{"compound": "rhombohedral Mg2Cd4HgSe7", "space_group": "R3m", "system": "iodine-on-selenium substitution (I_Se) (site 3 of 7), 1 of 28 replaced", "method": "LDA", "calculated widest DOS gap near the Fermi level E_F [eV]": 0.448, "calculated E_gap (HOMO-LUMO) [eV]": 0.000}
{"compound": "rhombohedral Li2MgZnN2(11-20) slab", "space_group": "R3m", "system": "3.5 Å thick layer", "method": "SCAN+rVV10", "remark": "doubtful: it includes the strain energy of another functional's geometry", "surface energy per unit area [J m⁻²]": 1.21}
{"compound": "D023 MgAg3", "space_group": "I4/mmm", "system": "(100) surface, 4.1 Å film", "method": "EAM (force field)", "surface energy per unit area [J m⁻²]": 0.79}
{"compound": "TiGeTe4", "system": "neutral Ti vacancy in a sheet, 36-atom cell", "method": "r2SCAN", "thickness between the outermost atoms [angstrom]": 7.177, "mean outward NN displacement Δr around the defect [angstrom]": 0.041, "maximum host-atom displacement [angstrom]": 0.416}
{"compound": "orthorhombic HfAuN", "space_group": "Pmmn", "method": "PET-OMat-S (machine-learned potential)", "remark": "doubtful", "ΔH_f [eV atom⁻¹]": -1.16}
{"compound": "IrRh2In4", "space_group": "R-3m", "method": "r2SCAN", "unit-cell parameter a [angstrom]": 4.513, "lattice parameter c [angstrom]": 21.86, "calculated density [g/cm^3]": 11.08, "average nearest-neighbour interatomic distance [angstrom]": 2.724, "shortest nearest-neighbor distance [angstrom]": 2.705}
{"compound": "WReSe4", "space_group": "Pmmn", "system": "sheet, 2 layers", "method": "LDA", "calculated E_g [eV]": 0.00}
{"compound": "monoclinic Y3Ni7Ge4", "space_group": "C2/m", "system": "neutral vacant yttrium site (Va_Y) (site 2 of 2), 28 atoms per supercell", "method": "r2SCAN-L", "density of states within about 0.4 eV of the Fermi energy [states/eV per atom]": 0.696}
{"compound": "monoclinic Si2GeN4(0 1 0) slab", "space_group": "P21/m", "system": "7.4 Å thick layer", "method": "rSCAN", "remark": "doubtful: it includes the strain energy of another functional's geometry", "surface energy per unit area [J m⁻²]": 2.75}
{"compound": "trigonal W3VS5Se3", "space_group": "P3m1", "system": "neutral hydrogen interstitial (H_i), 36-atom supercell, referenced to the pure elements", "method": "LDA", "remark": "doubtful: it includes the strain energy of another functional's geometry", "ΔE_f [eV]": -0.61}
{"compound": "orthorhombic Sr2SnS3Se", "space_group": "Ama2", "system": "neutral vacant selenium site (Va_Se), 28-atom supercell, referenced to the pure elements", "method": "r2SCAN", "ΔE_f [eV]": 1.78}
{"compound": "LaRuPd2Al4", "space_group": "R-3m", "system": "neutral Al-on-La antisite, 32-atom cell", "method": "LDA", "density of states within about 0.4 eV of the Fermi energy [states/eV per atom]": 0.455}
{"compound": "orthorhombic Ag3PtCu2Al10", "space_group": "Amm2", "method": "r2SCAN", "ΔH_f [eV atom⁻¹]": -0.11}
{"compound": "HfSSe", "space_group": "C2/m", "system": "sheet, 5 layers", "method": "r2SCAN", "E_vac − E_CBM [eV]": 5.14}
{"compound": "cubic K2HfTaO6", "space_group": "Fm-3m", "system": "neutral vacant hafnium site (Va_Hf), 40 atoms per supercell", "method": "r2SCAN+D3(BJ)-ATM", "density of states within about 0.4 eV of the Fermi energy [states/eV per atom]": 0.759}
{"compound": "BaSr4InAl5", "space_group": "P-6m2", "system": "Mg substituting for Al (3-fold site), 1 in 20", "method": "r2SCAN+D3(BJ)-ATM+SOC", "ΔE_sub [eV]": 0.55}